First-principles data

| crystal | symmetry | functional | result |
|---|---|---|---|
| rhombohedral Sc4PdZn2Al | R-3m | DFT-r2SCAN | states at the Fermi level per eV per atom of its element (Sc 3d) 0.74; states at the Fermi level per eV per atom of its element (Pd 4d) 0.17; states at the Fermi level per eV per atom of its element (Zn 3d) 0.014; states at the Fermi level per eV per atom of its element (Al 3p) 0.24 |
| hexagonal Zr4InC2P | P-6m2 | DFT-r2SCAN | states at the Fermi level per eV per atom of its element (Zr 4d) 0.61; states at the Fermi level per eV per atom of its element (In 5s) 0.030; states at the Fermi level per eV per atom of its element (In 5p) 0.19; states at the Fermi level per eV per atom of its element (C 2p) 0.070; states at the Fermi level per eV per atom of its element (P 3p) 0.15 |